First-principles data

| Compound | Symmetry | Case | Functional | Remark | Result |
|---|---|---|---|---|---|
| CaCu2Al2(100) | #139 | 4.1-Å-thick slab | DFT-PBEsol | doubtful | D(E) averaged from about 0.2 eV below to about 0.2 eV above E_F 0.616 states/eV per atom |
| InGaAlP3 | #6 | - | DD-RSH-CAM | - | calculated largest spacing between adjacent energy levels near the Fermi level 2.208 eV; calculated electronic gap between occupied and empty levels 2.208 eV |
| Ti4In2C | I41/amd | (001) surface, 19.1 Å film | PET-OMat-S (machine-learned potential) | - | surface energy σ 0.93 J/m² |
| Mn2FeGaC | P2/m | Ge substituting for C, 1 in 6 | DFT (r2SCAN) | - | substitution energy E_sub 2.46 eV |